| Compound | Space group | Case | Theory | Remark | Result |
|---|---|---|---|---|---|
| Si6C5Ge | Cm | ε_biax = +2.4% in the (001) plane | PBE | doubtful | energy relative to the unstrained cell 15.68 meV/atom |
| Ni2FeTeO6 | R3 | ε_biax = -1% in the (0001) plane | PET-OMat-S (machine-learned potential) | not the ground state | energy relative to the unstrained cell 2.124 meV/atom; mean in-plane stress, positive in tension -3.150 GPa |
| AlIn5P6 | Cm | uniaxial strain ∥ [001]: +3%, transverse dimensions constant | SevenNet-0 (machine-learned potential) | - | energy relative to the unstrained cell 6.220 meV/atom; uniaxial stress, positive in tension 2.548 GPa |
| MoNbC2 | Pmm2 | +1% biaxial (001) strain at constant perpendicular cell length | CHGNet 0.3.0 (machine-learned potential) | - | energy relative to the unstrained cell 3.335 meV/atom; mean in-plane stress, positive in tension 5.402 GPa |
| Ni5PtFeMn | Immm | ε_[001] = +2%, uniaxial | SevenNet-0 (machine-learned potential) | - | energy relative to the unstrained cell 1.608 meV/atom; uniaxial stress, positive in tension 2.266 GPa |
| titanium monosilicide | Cmmm | ε_biax = +3% in the (100) plane | PET-OMat-S (machine-learned potential) | - | energy relative to the unstrained cell 13.60 meV/atom; mean in-plane stress, positive in tension 5.047 GPa |
| lithium ditungstate | P-1 | ε_biax = -1% in the (001) plane | r²SCAN | - | energy relative to the unstrained cell 1.297 meV/atom; mean in-plane stress, positive in tension -1.259 GPa |
| InAlN2 | I-42d | +1.2% biaxial strain in the (001) plane | PBEsol+D3(BJ) | - | energy relative to the unstrained cell 2.056 meV/atom; mean in-plane stress, positive in tension 2.244 GPa |
| Ti2NaCAs | P4mm | uniaxial strain ∥ [100]: -3.6%, transverse dimensions constant | PBEsol | - | energy relative to the unstrained cell 11.98 meV/atom; uniaxial stress, positive in tension -5.505 GPa |
| Al3P2As | P3m1 | +2.25% biaxial strain in the (10-10) plane | PET-MAD-S 1.6 (machine-learned potential) | - | energy relative to the unstrained cell 10.47 meV/atom; mean in-plane stress, positive in tension 3.363 GPa |
| CrVTi4C4 | C2/m | -3.6% biaxial (001) strain at constant perpendicular cell length | SevenNet-0 (machine-learned potential) | - | energy relative to the unstrained cell 38.75 meV/atom; mean in-plane stress, positive in tension -15.89 GPa |
| Mo3WS8 | Imm2 | ε_biax = +1.5% in the (010) plane | PET-OMat-S+D3(BJ) (machine-learned potential) | - | energy relative to the unstrained cell 6.592 meV/atom; mean in-plane stress, positive in tension 3.872 GPa |